First-principles data

When substitutional N on the O site neighboring substitutional Ti on the Hf site in ordered Hf0.5Zr0.5O2 (#7) (ferroelectric orthorhombic phase with alternating (001) planes of Hf and Zr, q = -1, at the O site neighboring 2 Hf at 2.12–2.24 Å and 2 Zr at 2.15–2.26 Å) is calculated with DFT-r2SCAN (remark: such values missed their lab check, which had only other elements), the initial-state Zr 3d binding-energy shift from the perfect crystal (one atom 2.6 Å from the defect's centre) is -0.44 eV, the initial-state Zr 3d binding-energy shift from the perfect crystal (one atom 2.9 Å from the defect's centre) is -0.29 eV and the initial-state Zr 3d binding-energy shift from the perfect crystal (one atom 3.9 Å from the defect's centre) is -0.22 eV.